{"compound": "NbOCl2Br", "space_group": "C2/m", "method": "PET-OMat-S+D3(BJ) (machine-learned potential)", "remark": "without LO-TO splitting", "highest phonon wavenumber at q = 0 (without LO–TO splitting) [1/cm]": 398}
{"compound": "ScAlN2", "space_group": "Cm", "system": "constrained to the ScGaN2 lattice", "method": "PBEsol", "remark": "without LO-TO splitting", "highest phonon wavenumber at q = 0 (without LO–TO splitting) [1/cm]": 699}
{"compound": "V3Nb", "space_group": "P4/mmm", "method": "HSE06", "remark": "without LO-TO splitting", "highest phonon wavenumber at q = 0 (without LO–TO splitting) [1/cm]": 257}
{"compound": "Ga3Al3P2Sb4", "space_group": "P3m1", "method": "PET-MAD-S 1.6 (machine-learned potential)", "remark": "without LO-TO splitting", "highest phonon wavenumber at q = 0 (without LO–TO splitting) [1/cm]": 415}
{"compound": "CaSrF2", "space_group": "R-3m", "method": "LDA", "remark": "without LO-TO splitting", "highest phonon wavenumber at q = 0 (without LO–TO splitting) [1/cm]": 319}
{"compound": "Fe2Co", "space_group": "I4/mmm", "system": "at 8 GPa", "method": "PBEsol", "remark": "without LO-TO splitting", "highest phonon wavenumber at q = 0 (without LO–TO splitting) [1/cm]": 337}
{"compound": "MgScCu4", "space_group": "F-43m", "method": "SevenNet-l3i5 (machine-learned potential)", "remark": "without LO-TO splitting", "highest phonon wavenumber at q = 0 (without LO–TO splitting) [1/cm]": 305}
{"compound": "rock-salt tantalum(IV) carbide", "space_group": "Fm-3m", "method": "PET-OMat-S (machine-learned potential)", "remark": "without LO-TO splitting", "highest phonon wavenumber at q = 0 (without LO–TO splitting) [1/cm]": 519}
{"compound": "CdHg5Te6", "space_group": "P3m1", "system": "uniaxially strained by +0.8% along [0001]", "method": "CHGNet 0.3.0 (machine-learned potential)", "remark": "without LO-TO splitting", "highest phonon wavenumber at q = 0 (without LO–TO splitting) [1/cm]": 116}
{"compound": "Sn2TiS2Se4", "space_group": "P-3m1", "system": "+3% equibiaxial strain in (0001), other strain components zero", "method": "r²SCAN+D3(BJ)", "remark": "without LO-TO splitting", "highest phonon wavenumber at q = 0 (without LO–TO splitting) [1/cm]": 283}
{"compound": "LuAl2Si2", "space_group": "P-3m1", "system": "under biaxial strain of -1.6% in the (0001) plane", "method": "HSE06", "remark": "without LO-TO splitting", "highest phonon wavenumber at q = 0 (without LO–TO splitting) [1/cm]": 409}
{"compound": "TaNiGa", "space_group": "F-43m", "system": "+2% equibiaxial strain in (001), other strain components zero", "method": "HSE06", "remark": "without LO-TO splitting", "highest phonon wavenumber at q = 0 (without LO–TO splitting) [1/cm]": 257}
{"compound": "Ga5AlSb5As", "space_group": "P3m1", "method": "r2SCAN", "remark": "without LO-TO splitting", "highest phonon wavenumber at q = 0 (without LO–TO splitting) [1/cm]": 325}
{"compound": "CaMgZnAl", "space_group": "F-43m", "system": "pressurized to 1.5 GPa", "method": "HISS+SOC", "remark": "without LO-TO splitting", "highest phonon wavenumber at q = 0 (without LO–TO splitting) [1/cm]": 270}
{"compound": "Li4OCl2", "space_group": "I4/mmm", "method": "SevenNet-0 (machine-learned potential)", "remark": "without LO-TO splitting", "highest phonon wavenumber at q = 0 (without LO–TO splitting) [1/cm]": 575}
{"compound": "Cr3Si", "space_group": "Pm-3n", "system": "-3.6% biaxial strain in the (001) plane", "method": "SOGGA", "remark": "without LO-TO splitting", "highest phonon wavenumber at q = 0 (without LO–TO splitting) [1/cm]": 501}
{"compound": "rutile germanium(IV) oxide", "space_group": "P4_2/mnm", "system": "shear strain of +4.5% between the [001] and [110] directions", "method": "HSE06", "remark": "without LO-TO splitting", "highest phonon wavenumber at q = 0 (without LO–TO splitting) [1/cm]": 869, "experimental value": "unstrained GeO2 (rutile, P42/mnm): highest zone-centre phonon = 870 cm⁻¹ (single crystal, B2g, Raman)"}
{"compound": "LiZrRhPb", "space_group": "F-43m", "method": "PET-OMAD-S+D3(BJ) (machine-learned potential)", "remark": "without LO-TO splitting", "highest phonon wavenumber at q = 0 (without LO–TO splitting) [1/cm]": 381}
{"compound": "Mo3RuCN3", "space_group": "Pm", "method": "SevenNet-0 (machine-learned potential)", "remark": "without LO-TO splitting", "highest phonon wavenumber at q = 0 (without LO–TO splitting) [1/cm]": 536}
{"compound": "Cs2Bi2O5", "space_group": "P1", "method": "PBEsol", "remark": "without LO-TO splitting", "highest phonon wavenumber at q = 0 (without LO–TO splitting) [1/cm]": 548}
{"compound": "Ca3MgN", "space_group": "Pm-3m", "method": "SOGGA", "remark": "without LO-TO splitting", "highest phonon wavenumber at q = 0 (without LO–TO splitting) [1/cm]": 261}
{"compound": "ZrTa2C", "space_group": "Cmmm", "system": "under biaxial strain of +2% in the (001) plane", "method": "r2SCAN", "remark": "without LO-TO splitting", "highest phonon wavenumber at q = 0 (without LO–TO splitting) [1/cm]": 733}
{"compound": "Mg2SnHg3Se3Te3", "space_group": "Cm", "system": "constrained to the Mg2ZnHg3Se3Te3 lattice", "method": "PBEsol", "remark": "without LO-TO splitting", "highest phonon wavenumber at q = 0 (without LO–TO splitting) [1/cm]": 306}
{"compound": "V10AgAu", "space_group": "C2/m", "method": "MACE-MPA-0 (machine-learned potential)", "remark": "without LO-TO splitting", "highest phonon wavenumber at q = 0 (without LO–TO splitting) [1/cm]": 247}